First-principles data

Task: estimate the HSE06 result for an As dangling bond (backed by one As, one Ga and one In) with added O near the interface of Al2O3 on As-terminated In0.5Ga0.5As(001) (0.9 Å into the In0.5Ga0.5As from interface 1, the upper As-terminated (001) face of In0.5Ga0.5As against Al2O3) (remark: one site in one model; the passivant also bonds to other atoms; this method missed its lab check).
Answer: isotropic As-75 hyperfine coupling of the atom with the most spin (charge state 0) 193.1 MHz

Q: What does DD-PBE0 on HSE06 geometries give for the (Zr_{Si}–Sn_{Si}) defect complex in low quartz (SiO₂) (charge +1, spin 1/2, about C1 symmetry, nucleus: Si with 4 O at 1.61 to 1.62 Å, 4.73 Å from the atom with the most spin) (remark: the isotropic part lacks core polarization)?
A: The isotropic ²⁹Si hyperfine coupling a is 0.70 MHz and the axial ²⁹Si hyperfine coupling b (A∥ = a + 2b) is -0.10 MHz.

Q: What does r2SCAN+rVV10 give for initially bare Ru(10-10), after adsorbing 17.4 Cl per nm² (0.92 nm² cell) (remark: a rebuilt layer, which a real surface needn't reach; its electronic state is in doubt; r2SCAN+rVV10's magnetism here may be an artefact)?
A: The mean Bader charge before the modification (surface Ru bonded to 1 Cl of the added atoms) is -0.03 e, the mean Bader charge after the modification (surface Ru bonded to 1 Cl of the added atoms) is 0.17 e, the mean length of the intact back bonds to Ru before the modification (surface Ru bonded to 1 Cl of the added atoms) is 2.645 Å and the mean length of the intact back bonds to Ru after the modification (surface Ru bonded to 1 Cl of the added atoms) is 2.641 Å.

Task: estimate the HSE06 on r2SCAN geometries result for ZnTe (F-43m) at a substitutional Al doping level of 5.6×10²⁰ cm⁻³ (Zn-site dopant fraction x = 3.12%) (periodic impurity array (q = 0), undoped r2SCAN+rVV10 latt. params., w/o SOC) (remark: not checked against measurements).
Answer: Fermi level above the conduction band edge (undoped host with as many electrons in rigid bands) 0.616 eV and density of states at the Fermi level (undoped host with as many electrons in rigid bands) 3.4e+21 per eV per cm³

Q: What does HSE06 give for the point defect Au_{Si} in zinc-blende Si₀.₅Ge₀.₅ (an ordered alloy, charge +1, spin 1, about C1 symmetry, nucleus: Si with 4 Ge at 2.39 to 2.40 Å, 3.96 Å from the atom with the most spin) (remark: the ground state is unsure; the isotropic part lacks core polarization)?
A: The principal ²⁹Si hyperfine value (smallest in size) is -1.67 MHz, the principal ²⁹Si hyperfine value (middle in size) is -1.82 MHz and the principal ²⁹Si hyperfine value (largest in size) is -8.04 MHz.

Task: estimate the rev-vdW-DF2 result for the band of the symmetric C-H stretch of CH3 bonded to Si (one mode per cell) at the reacting site after the step SiH3CH3(g) → SiH3* + CH3* (at the two atoms of one dimer (bare Si and bare Si)) on (2×1) Si(001) with H termination everywhere else (2.4 nm² supercell) (remark: the product may have lower forms).
Answer: mean length of the stretching bonds 1.102 Å

Task: estimate the ωB97M-V//ωB97X-D3(BJ) result for the gas-phase protolysis Ni(tmeda)Cl2 + (CH3)2NNH2 → Ni(CH3N(CH3)NH)(tmeda)Cl + HCl (tmeda: tetramethylethylenediamine) (remark: this method missed its lab check on transition metals' reaction enthalpies; a ground state's spin is unsure).
Answer: reaction enthalpy at 298 K 129.3 kJ/mol, Gibbs energy of reaction at 100 °C and 1 bar 141.2 kJ/mol, Gibbs energy of reaction at 200 °C and 1 bar 144.9 kJ/mol, Gibbs energy of reaction at 300 °C and 1 bar 148.5 kJ/mol and Gibbs energy of reaction at 400 °C and 1 bar 152.1 kJ/mol

Q: What does RPBE//rev-vdW-DF2 give for SiH₂CH₃ on silicon-terminated tetragonal MoSi₂(112) with a pre-existing N(CH₃)₂ coverage of 4.0 per nm² (1.24 nm² surface supercell) (remark: the same calculation in rev-vdW-DF2 missed its lab check on clean surfaces)?
A: The formation energy (against CH4(g), SiH4(g) and H2(g)) is 1.07 eV and the change in adsorption energy from the clean surface (positive if weaker) is 1.23 eV.

Task: estimate the r2SCAN-D4//ωB97X-D3(BJ) result for the reactant-side complex of the gas-phase abstraction Ta(N(CH₃)₂)5 + OH = Ta(CH₃NCH₂)(N(CH₃)₂)4 + H₂O (spin multiplicity 2) (remark: not checked against measurements).
Answer: enthalpy at 298 K relative to the separated reactants -240.2 kJ/mol

Q: What does r2SCAN ΔSCF on r2SCAN+rVV10 geometries give for an N atom (in a molecule with no bond to the surface; bonded to 3 C; one of 2 alike) of intact adsorbed 1,3-dimethylimidazol-2-ylidene on α-Al₂O₃ (0001) (hydroxylated, bridging OH: 15.3 nm⁻²) (coverage = 0.73/nm2) (remark: not checked against measurements)?
A: The core-level N 1s binding-energy shift (relative to N bonded to 3 C in gaseous IMe) is -0.26 eV, the initial-state part of the N 1s shift (relative to N bonded to 3 C in gaseous IMe) is 0.53 eV and the final-state (screening) part of the N 1s shift (relative to N bonded to 3 C in gaseous IMe) is -0.79 eV.

Task: estimate the PBEsol on HSE06 geometries result for the (Zr_{Al}–Si_{Al}) defect complex in wurtzite AlN in P6₃mc, hexagonal (charge +1, spin 1/2, about C1 symmetry, nucleus: Al with 4 N at 1.87 to 1.92 Å, 2.99 Å from the atom with the most spin) (remark: the isotropic part lacks core polarization).
Answer: isotropic ²⁷Al hyperfine coupling a 30.8 MHz and axial ²⁷Al hyperfine coupling b (A∥ = a + 2b) -0.34 MHz

Task: estimate the ωB97M-V/C-PCM//B3LYP-D4 result for Si–N bond scission by aqueous HF/HCl in the SiN_x model cluster Si(NHSiH₃)(OH)₂-NHSiH₃ (extra explicit H2O: 3, etchant: 1 mol/L, preassociated, mechanism: associative) (remark: this method missed its lab check).
Answer: Gibbs energy of the reactant complex relative to the separated reactants (25 °C) -6.9 kJ/mol, Gibbs energy of the first transition state relative to the separated reactants (Si-F forms and 3 H transfers, 25 °C) 20.7 kJ/mol, Gibbs energy of the intermediate relative to the separated reactants (adduct, 25 °C) -23.6 kJ/mol, Gibbs energy of the second transition state relative to the separated reactants (Si-N breaks, 25 °C) -15.1 kJ/mol and Gibbs energy of the product complex relative to the separated reactants (25 °C) -79.7 kJ/mol

Task: estimate the HSE06 result for free-standing 2H-WS₂ monolayer with an Ru interstitial inside the layer (remark: the same atoms are lower as another defect; a hybrid suits the metal reservoir poorly; not checked against measurements).
Answer: formation energy when neutral (from hcp Ru) 5.62 eV

Task: estimate the HSE06 on r2SCAN geometries result for an In atom (bonded to 5 O; to 6 O without the defect; 2.32 Å from the defect) at an O vacancy holding two H (charge +2; as one H on metal and a hydroxyl; the missing O was bonded to 2 In and 1 Ga; nearest metals Ga at 1.8 Å, In at 2.0 Å, In at 2.3 Å, In at 3.2 Å and In at 3.5 Å) in amorphous In-Ga-Zn oxide (In:Ga:Zn = 10:1:1) (remark: such values missed their lab check, which had only other elements; a learned potential made the glass).
Answer: quadrupole coupling C_Q of ¹¹⁵In -278 MHz

Q: What does rev-vdW-DF2 give for the transition state for diffusion of O into the stepped Ir(211) surface (the most weakly bound atom of an adsorbed layer of 5.5 O atoms/nm² (4 per cell), with the others left on the surface, between its most stable site on the surface and that up to 2.15 Å deep) (remark: the highest saddle may be that of a move along the surface; the saddle leads to a state with a displaced host atom)?
A: The largest displacement of a host atom (in the cell, from all its O atoms together) is 1.43 Å and the strain energy of the host lattice (in the cell, from all its O atoms together) is 3.79 eV.

Task: estimate the r²SCAN result for Ga interstitial migration in hexagonal VN in P6̄m2, hexagonal.
Answer: Bader charge of Ga (in the lowest state) 0.57 e, magnetic moment of Ga (in the lowest state) 0 μB, relaxation volume (in the lowest state) 18.0 Å³, shortest Ga-N distance (in the lowest state) 1.79 Å and shortest Ga-V distance (in the lowest state) 2.23 Å

Q: What does r2SCAN with HSE06 band edges give for the point defect Nb_{Pb} in tetragonal TiPbO₃ in P4mm, tetragonal (atoms exchanged with reservoirs of the pure elements) (remark: not checked against measurements)?
A: The formation energy with Fermi level in mid gap is -2.38 eV and the most stable charge with Fermi level in mid gap is 3 e.

Q: What does optB88-vdW//rev-vdW-DF2 give for SiHCl₃ adsorbed on Si-terminated CoSi₂(111) precovered with 5.4 Co per nm² (1.12 nm² surface supercell) (remark: the same calculation in rev-vdW-DF2 missed its lab check on clean surfaces; it may split as it lands)?
A: The adsorption energy (negative if bound) is -1.02 eV.

Task: estimate the rev-vdW-DF2 result for Al(N(CH₃)₂)(CH₃)₂ adsorbed on the aluminum-terminated (110) face of D0₂₃-type ZrAl₃ (remark: some starts fell apart, so it may be short-lived).
Answer: C-N bond length within the adsorbate 1.48 Å

Q: What does RPBE give for a single nickel adatom at a close-packed step of Cu(100)?
A: The energy at the step's foot relative to the terrace is -0.400 eV.

Q: What does ωB97M-V//r2SCAN+rVV10 give for the reaction Y* + 3 F* + 2 Hacac(g) → YF(acac)2(g) + 2 HF(g) at the added Y atom (originally bonded to 6 F) on YF₃(010) plus one YF₃ unit (surface unit cell of 1.66 nm²) (remark: r2SCAN+rVV10 missed its lab check on which materials etch)?
A: The overall reaction energy per atom removed is 2.06 eV.

Q: What does rev-vdW-DF2 give for Hdmap adsorbed on Al/Cu-terminated η2-CuAl(001) (axes b < c < a) (Hdmap: 1-dimethylamino-2-propanol)?
A: The zero-point energy change on adsorption is 0.04 eV, the net Bader charge on the adsorbate is -0.27 e, the work function change on adsorption (one adsorbate per 1.23 nm²) is -1.32 eV and the highest harmonic wavenumber of the adsorbate is 3047 cm-1.

Q: What does HSE06 give for the point defect K_{Sb} in stibnite Sb₂S₃ (substitutional on Wyckoff site 4c, surrounded by 6 sulfur atoms at a mean 2.84 Å, atoms taken from and returned to the pure elements) (remark: not checked against measurements)?
A: The formation energy with Fermi level in mid gap is -1.52 eV, the most stable charge with Fermi level in mid gap is -2 e, the formation energy with Fermi level at valence band top (charge 0) is -0.81 eV and the formation energy with Fermi level at valence band top (charge -2) is 0.32 eV.

Q: What does RPBE//r2SCAN+rVV10 give for the reaction H2S(g) → SH* + H* (dissociative adsorption; SH goes to the Ga atom and H to the P atom) at the two atoms of one dimer (bare Ga and bare P) on GaP(001)-2×4 mixed-dimer surface, clean (2.36 nm² surface cell) (remark: not checked against measurements)?
A: The adsorption energy before reaction (negative if bound) is -0.19 eV and the reaction energy (from the separated reactants to the product) is -0.82 eV.